* Si at the Σ19 (331)[1-10] symmetric tilt grain boundary in fcc Cu, one solute atom per 1.11 nm²: RPBE (remark: the same calculation in r2SCAN missed its lab check) segregation energy from a substitutional site in bulk Cu (negative if bound) (most stable site) -0.19 eV